Computed values

At the r2SCAN shifted to the HSE06 gap level, Cd2ZnSnF8 (#65) shows an E_onset (direct absorption, α = 1/μm) of 4.07 eV, a calculated onset–gap separation (E_onset − E_gap) of 0.22 eV, an E_onset (direct absorption, α = 10/μm) of 4.17 eV, a direct absorption coefficient at 589 nm of 0.00 per μm and a limiting efficiency of a 0.5-micrometre-thick solar cell based on the direct absorption spectrum of 0.0 %.
According to r²SCAN, YMgRh4Al2 (#123) has a real part ε1 of the complex permittivity for 633 nm light of -1.5 and an Im(ε) at 633 nm of 22.